Computed values

cubic ordered Cs0.5Rb0.5MgCl3 (Fm-3m) by r2SCAN+D3(BJ)-ATM => cell volume per atom 25 Å3/atom
K4AuHCl2 (P2/m) by HSE06 => density 2.722 g cm⁻³, average nearest-neighbor distance 3.150 angstrom, a 7.825 angstrom, b-axis length 4.481 angstrom, lattice parameter c 7.835 angstrom, conventional unit cell angle β 109.2 °